DFT results

Q: What does TM give for Ca2Ir2Ga [Immm] (remark: doubtful: it includes the strain energy of another functional's geometry)?
A: The formation energy is -0.44 eV per atom.

Task: estimate the DFT-LDA result for the (001) surface of Cr4SnS8 [F-43m] (10.0 Å film).
Answer: net magnetic moment 0.89 μB per atom

Task: estimate the PET-OMat-S (machine-learned potential) result for the neutral La_i defect in La6IrP2Se3 [P-1] (36-atom supercell, referenced to the pure elements).
Answer: formation energy 3.46 eV

Task: estimate the r²SCAN result for a (001) slab of Pb2O3 (lead sesquioxide) [P21/c] (film 7.2 angstroms in thickness).
Answer: surface energy 0.76 J/m²

Q: What does r²SCAN give for CeAl2Ge2 [P-3m1]?
A: The net magnetic moment is 0.26 μB per atom.

Q: What does HSE give for the Zn_Si defect (next to 3 Co, 4 Hf, 1 Nb and 1 Si) in HfNbCoSi2 [C2/m] (on 1 of 12 sublattice sites)?
A: The substitution energy is 2.18 eV.

Q: What does DFT-LDA give for In3Se4 [P-43m]?
A: The Poisson's ratio (Hill average) is 0.399.

Task: estimate the TM result for the neutral Ag_La defect in La2Ag3InAl4 [P-4m2] (30-atom supercell, referenced to the pure elements) (remark: doubtful: it includes the strain energy of another functional's geometry).
Answer: formation energy 3.83 eV

Task: estimate the GGA-PBEsol result for the (11-20) surface of Mg2Cd3S3Se2 [R3m] (6.2 Å film).
Answer: electron affinity 3.81 eV

Task: estimate the r²SCAN result for the Pt_Ag defect (next to 8 Ag, 2 Al and 2 In) in ordered Ag3In0.5Al0.5 [P4/mmm] (on 1 of 24 sublattice sites).
Answer: lattice constant c 8.134 Å, mean distance from the doped site to its 12 nearest neighbours 2.885 Å and change in volume per atom -0.399 %

Q: What does PET-OMat-S (machine-learned potential) give for the Hf_Ti defect in CuTi2Te4 [I41/amd] (on 1 of 8 sublattice sites)?
A: The substitution energy is -0.29 eV.

Q: What does GGA-PBEsol give for Ti substituting for Zn (site 1 of 3) in α-Zn3P2 [P42/nmc] (1 in 24)?
A: The substitution energy is -0.38 eV.

Q: What does HSE give for an ordered Mg2.5Zn0.5Ga2(110) slab [P4/mmm] (film 4.7 angstroms in thickness) (remark: doubtful: it includes the strain energy of another functional's geometry)?
A: The surface energy is 0.64 J/m².

Q: What does r²SCAN give for the Cd_Tl defect in Tl2TcF6 [P-3m1] (on 1 of 6 sublattice sites) (remark: doubtful: the result may have an error that comes from the set-up or the analysis)?
A: The mean distance from the doped site to its 12 nearest neighbours is 2.790 Å.

Q: What does r²SCAN give for Sc3Ir2Co [P-3m1]?
A: The net magnetic moment is 0.09 μB per atom.

Q: What does r²SCAN give for a LaSc2Ni(110) slab [P4/mmm] (film 11.4 angstroms in thickness)?
A: The mean distance to the nearest neighbour is 2.740 Å, the distance between the film's outermost nuclei is 9.302 Å and the shortest distance between two atoms is 2.508 Å.

Q: What does HSE06+D3(BJ) give for a 2D sheet of Ta3CSe3 [R-3] (1-layer slab) (remark: doubtful: it includes the strain energy of another functional's geometry)?
A: The formation energy is -0.71 eV per atom.

Task: estimate the r²SCAN+D3(BJ)-ATM result for the Ti_Ga defect in Ga2Te3 (digallium tritelluride) [I41md] (on 1 of 12 sublattice sites) (remark: doubtful: the run may have ended in a false, metastable or unconverged electronic or spin state).
Answer: calculated widest gap near the Fermi level 0.423 eV and calculated gap between filled and empty levels 0.423 eV
Experiment gives undoped Ga2Te3 (F-43m) a band gap of 1.1 eV (298 K).

Task: estimate the HSE result for Sn2SiGe3Se12 [P1].
Answer: formation energy -0.33 eV per atom

Q: What does HSE give for a Zn2HfO4(010) slab [Pbam] (film 14.4 angstroms in thickness)?
A: The electron affinity is 2.40 eV.

Task: estimate the r²SCAN result for the neutral V_Si defect (next to 2 Ge and 2 Si) in ordered Ge0.25Si0.75 [Pmmn] (32-site supercell).
Answer: mean outward shift of the defect site's first shell of neighbours -0.242 Å and largest shift of a host atom 0.390 Å

Q: What does r²SCAN+D4 give for the Cu_Ag defect in AuAgC4N4 [P2/c] (on 1 of 4 sublattice sites)?
A: The calculated widest gap near the Fermi level is 2.022 eV and the calculated gap between filled and empty levels is 2.022 eV.

Q: What does DFT-LDA give for the neutral V_Ca defect (site 5 of 5) in Ca5MnP4 [Cm] (30-site supercell) (remark: not the ground state)?
A: The net spin moment of the cell is 13 μB and the largest spin moment on one atom is 3.874 μB.

Q: What does r²SCAN give for the Sn_Si defect in Fe5Si [P-3m1] (on 1 of 6 sublattice sites) (remark: doubtful: it includes the strain energy of another functional's geometry)?
A: The substitution energy is 1.64 eV.